r2SCAN+U predicts that Sr$_2$CoO$_4$ (space group Pmmn) has a mean Sr Bader volume of 16.1 Å^3, a mean Co Bader volume of 6.8 Å^3 and a mean O Bader volume of 13.2 Å^3.

r2SCAN+rVV10 gives Rb$_2$C$_6$O$_4$Br$_2$·2H$_2$O (space group P2$_1$/c) a mean Rb Bader volume of 25.5 Å^3, a mean H Bader volume of 1.8 Å^3, a mean C Bader volume of 8.1 Å^3, a mean O Bader volume of 17.1 Å^3 and a mean Br Bader volume of 32.3 Å^3.

r2SCAN gives Sc2Rh5ZnGe2 (space group P4/mbm) a mean Sc Bader volume of 10.7 Å^3, a mean Rh Bader volume of 18.9 Å^3, a mean Zn Bader volume of 12.8 Å^3 and a mean Ge Bader volume of 13.0 Å^3.

r2SCAN+rVV10 gives Ba$_5$ScS$_6$ (space group C2/m) a mean Ba Bader volume of 27.5 Å^3, a mean Sc Bader volume of 11.8 Å^3 and a mean S Bader volume of 33.6 Å^3.

r2SCAN+rVV10 predicts that Ca4SbTe2I (space group I4/mmm) has a mean Ca Bader volume of 15.1 Å^3, a mean Sb Bader volume of 52.7 Å^3, a mean Te Bader volume of 50.4 Å^3 and a mean I Bader volume of 46.4 Å^3.

r2SCAN+rVV10 predicts that C$_{20}$H$_{24}$As$_2$Cl$_2$O$_4$S$_4$ (space group P-1) has a mean C Bader volume of 9.0 Å^3, a mean H Bader volume of 6.4 Å^3, a mean As Bader volume of 21.9 Å^3, a mean O Bader volume of 13.8 Å^3, a mean S Bader volume of 28.3 Å^3 and a mean Cl Bader volume of 33.7 Å^3.

r2SCAN+U predicts that strontium ferrate(IV) (SrFeO$_3$) (space group C2/m) has a mean Sr Bader volume of 15.6 Å^3, a mean Fe Bader volume of 6.6 Å^3 and a mean O Bader volume of 12.2 Å^3.

r2SCAN gives D019 MoCo$_3$ a mean Mo Bader volume of 13.0 Å^3 and a mean Co Bader volume of 11.0 Å^3.

r2SCAN gives Fe$_2$Rh$_6$B (space group Fm-3m) a mean Fe Bader volume of 10.7 Å^3, a mean Rh Bader volume of 15.2 Å^3 and a mean B Bader volume of 5.1 Å^3.

r2SCAN+U gives NaNpMo$_2$O$_8$ (space group I-4) a mean Na Bader volume of 8.4 Å^3, a mean Np Bader volume of 17.8 Å^3, a mean Mo Bader volume of 9.8 Å^3 and a mean O Bader volume of 14.4 Å^3.

r2SCAN predicts that BaMg$_4$Ag$_4$ (space group I4/m) has a mean Ba Bader volume of 34.1 Å^3, a mean Mg Bader volume of 8.1 Å^3 and a mean Ag Bader volume of 39.7 Å^3.

r2SCAN predicts that ZrTi2Ga (space group P4/mmm) has a mean Zr Bader volume of 18.2 Å^3, a mean Ti Bader volume of 14.7 Å^3 and a mean Ga Bader volume of 23.9 Å^3.

r2SCAN+U gives barium ferrate (BaFeO$_4$) (space group Pnma) a mean Ba Bader volume of 23.3 Å^3, a mean Fe Bader volume of 7.4 Å^3 and a mean O Bader volume of 15.1 Å^3.

r2SCAN gives V$_5$GaC$_2$ (space group Immm) a mean V Bader volume of 10.1 Å^3, a mean Ga Bader volume of 17.4 Å^3 and a mean C Bader volume of 11.2 Å^3.

r2SCAN gives Sr$_2$MgAg (space group P4/mmm) a mean Sr Bader volume of 23.6 Å^3, a mean Mg Bader volume of 44.0 Å^3 and a mean Ag Bader volume of 41.2 Å^3.

r2SCAN+rVV10 gives Tl$_2$InPaSe$_4$ (space group P2/m) a mean Tl Bader volume of 31.0 Å^3, a mean In Bader volume of 22.0 Å^3, a mean Pa Bader volume of 21.3 Å^3 and a mean Se Bader volume of 31.8 Å^3.

r2SCAN predicts that Zr7O8N4 (space group P1) has a mean Zr Bader volume of 10.5 Å^3, a mean O Bader volume of 12.8 Å^3 and a mean N Bader volume of 14.3 Å^3.

r2SCAN gives monoclinic LuP5O14 (space group C2/c, No. 15) a mean Lu Bader volume of 11.4 Å^3, a mean P Bader volume of 2.9 Å^3 and a mean O Bader volume of 16.0 Å^3.

r2SCAN predicts that TaRhPtCu (space group I-4m2) has a mean Ta Bader volume of 12.3 Å^3, a mean Rh Bader volume of 15.9 Å^3, a mean Pt Bader volume of 18.4 Å^3 and a mean Cu Bader volume of 11.2 Å^3.

r2SCAN predicts that Ti$_2$Mn$_2$CoRhGe$_2$ (space group P-4m2) has a mean Ti Bader volume of 9.0 Å^3, a mean Mn Bader volume of 12.1 Å^3, a mean Co Bader volume of 13.1 Å^3, a mean Rh Bader volume of 16.8 Å^3 and a mean Ge Bader volume of 14.2 Å^3.

r2SCAN predicts that La3Co2Ga9 (space group Immm) has a mean La Bader volume of 21.6 Å^3, a mean Co Bader volume of 15.7 Å^3 and a mean Ga Bader volume of 18.9 Å^3.

r2SCAN gives BaLaPd$_2$ (space group P2$_1$/m) a mean Ba Bader volume of 29.1 Å^3, a mean La Bader volume of 23.8 Å^3 and a mean Pd Bader volume of 30.0 Å^3.

r2SCAN+rVV10 gives GaPSe3S (space group P1) a mean Ga Bader volume of 14.1 Å^3, a mean P Bader volume of 13.8 Å^3, a mean Se Bader volume of 31.0 Å^3 and a mean S Bader volume of 28.5 Å^3.

r2SCAN predicts that ordered YSn$_{0.5}$Si$_{0.5}$ (space group P2$_1$/m) has a mean Y Bader volume of 17.5 Å^3, a mean Sn Bader volume of 34.0 Å^3 and a mean Si Bader volume of 29.8 Å^3.